First-principles data

L21 MnPd2Sn (110) surface, 6.7 Å film by DFT-HSE06 (remark: doubtful) -> spin polarisation near the Fermi level -10.03 %
MgAg3Ga3 (11-20) surface (R-3m), 8.3 Å film by DFT-r2SCAN -> surface energy 0.79 J/m²
Rb2CaZn2Se4 (C2/m) by DFT (LDA) (remark: doubtful: it includes the strain energy of another functional's geometry) -> energy of formation -1.19 eV per atom
Sc2ZrPd3 (110) surface (P4/mmm), 6.8 Å film by DFT-HSE06 (remark: doubtful: it includes the strain energy of another functional's geometry) -> surface energy 1.22 J/m²
SrFe2O6 (P-31m) by TASK (remark: not the ground state; doubtful) -> hole mass (harmonic mean over directions) 7.175 m_e
ordered AgInS0.5Se1.5 (C2) by rSCAN (remark: doubtful: it includes the strain energy of another functional's geometry) -> energy of formation -0.54 eV per atom
Sr2Rh4ZnSn3 (P-4m2) by MGGAC -> density of states within about 0.4 eV of the Fermi level 0.449 states/eV per atom
SrAg2GeS4 (I222) by DFT-HSE06 -> lattice constant a 6.797 Å, lattice constant b 6.961 Å, lattice constant c 7.713 Å, density 4.589 g/cm³, mean distance to the nearest neighbour 2.405 Å, mean distance from Sr to its 8 nearest neighbours 3.233 Å [measured: SrAg2GeS4 (tetragonal, I-42m): density 4.688 g/cm³ (calculated from X-ray cell)]
linzhiite (FeSi2), arsenic incorporated on the silicon sublattice, 1 in 16 by HISS (remark: doubtful) -> net spin moment of the cell 4.29 μB
Sc3PdO, (100) film, about 9 Å thick (on the ordered crystal's own axes) by DFT-PBEsol -> work function 2.84 eV
WIr, (110) film, about 8 Å thick ({100} on the underlying cubic axes), with Co for the outermost Ir by DFT-r2SCAN (remark: doubtful) -> work function 4.27 eV
Ti2Nb2In (110) surface (C2/m), 12.7 Å film by HSE12s -> work function 3.65 eV
Mn2Pd4SnSb (R-3m), chromium incorporated on the manganese sublattice, 1 in 8 by r²SCAN+rVV10 -> density of states within about 0.4 eV of the Fermi level 0.394 states/eV per atom, spin polarisation near the Fermi level -2.78 %, net spin moment of the cell 34.91 μB, largest spin moment on one atom 4.296 μB
perovskite LaVO3 (100) surface (Pnma), 8.2 Å film by DFT-HSE06 (remark: not the ground state; doubtful: it includes the strain energy of another functional's geometry) -> surface energy 1.25 J/m²
HfTa4Nb2C7 (C2/m), neutral nitrogen interstitial, 28-atom cell, from the pure elements by DFT-r2SCAN -> defect formation energy 3.68 eV
SbSe (P-3m1), chlorine incorporated on the selenium sublattice (site 3 of 3), 1 in 24 by rVV10 -> substitution energy -0.37 eV
PbSnSeTe (Pmm2) by DFT-PBEsol -> volume 29.8 Å³ per atom
SrPt2CuGa (100) surface (I-4m2), 8.3 Å film by DFT-PBEsol -> surface energy 1.16 J/m²
ordered In0.5Ga0.375Al0.125P (Pm), neutral indium monovacancy (site 1 of 4), 32-atom cell, from the pure elements by MS-PBEl (remark: doubtful: it includes the strain energy of another functional's geometry) -> defect formation energy 3.71 eV
Ag4Cu5 (001) surface (P-1), 17.5 Å film by DFT-HSE06 (remark: doubtful: it includes the strain energy of another functional's geometry) -> surface energy 0.97 J/m²
ordered NaAl0.25Ga0.75PH (Cm) by DFT-HSE06 -> calculated band gap 2.79 eV
Y2MnS4 (Fd-3m) by DFT-PBEsol -> net moment 0.71 μB per atom
Co3Pt2Cu3 (Pmmm), neutral platinum monovacancy (next to 4 Co and 8 Cu), 32-atom cell by DFT-PBEsol -> density of states within about 0.4 eV of the Fermi level 1.150 states/eV per atom, spin polarisation near the Fermi level -68.14 %, net spin moment of the cell 23.99 μB, largest spin moment on one atom 1.829 μB
Cs2IrCl4Br2 (I4/mmm), (100) surface, 11.1 Å film by DFT-HSE06 -> net moment 0.11 μB per atom